At the LDA level, the point defect As_{Se} in a sheet of SiSSe (1 out of 12) shows a unit-cell edge length a of 3.330 Å, an out-of-plane distance between the outermost atoms of 2.860 Å, a mean dopant-site bond length (CN = 3) of 2.419 Å and a ΔA_atom/A_atom of -0.949 %.

According to PBE, the point defect Al_{Si} in TiSiO4 (F-43m) (25% Al substitution) has a computed widest gap in the density of states around E_F of 4.050 eV and a computed highest occupied to lowest unoccupied eigenvalue gap of 0.000 eV.

According to PBE, a freestanding sheet of WSSe (P-3m1) (number of layers: 3) (remark: doubtful) has a VBM depth below vacuum of 4.38 eV.

At the PBE level, the In-Bi compound InBi (P4/nmm) shows a mean magnitude of the group velocity on the Fermi surface of 6.512 10⁵ m/s.